When an ordered monolayer of the phosphonic acid C6H7O3P (R-PO(OH)2 → RPO3H* + H*, R = phenyl, H* on a surface anion) on pristine m-ZrO2(-111) (surface density 2.25 molecules per nm², 1 in each cell) is calculated with BEEF-vdW on rev-vdW-DF2 geometries (remark: not checked against measurements; protons moved, so the layer isn't quite the equation's product), the reaction energy per molecule (from the uncoated surface and the gas, negative if favourable) is -2.96 eV. We ran rev-vdW-DF2 on an ordered monolayer of the carboxylic acid C5H10O2 (R-COOH → RCOO* + ½ H2, R = butyl) on Mo(110) (clean surface) (surface density 4.77 molecules per nm², 1 in each cell) (remark: not checked against measurements; a carboxylate has bent over, and binds through its carbon too) and found that its reaction energy per molecule (from the uncoated surface and the gas, negative if favourable) is -2.55 eV and its reaction energy per area (from the uncoated surface and the gas, negative if favourable) is -12.1 eV/nm².